formula; symmetry; functional; average volume per atom [Å³/atom]
Na2HgSe2; I4/mmm, tetragonal; hybrid DFT (HSE06); 30.0